We ran LDA+SOC on a (0001) film of Au2Ag3 (about 12 Å thick ({111} on the underlying cubic axes)) and found that its work function is 5.01 eV. When Pd6SnTe2 (kojonenite, I4/mmm) is measured, the density is 10.07 g/cm³ (calculated from X-ray cell). We ran GGA-PBEsol on Pd6SnTe2 (space group P-62m) and found that its lattice constant a is 7.476 Å, its lattice constant c is 3.191 Å, its density is 10.88 g/cm³, its mean distance to the nearest neighbour is 2.691 Å and its shortest distance between two atoms is 2.652 Å.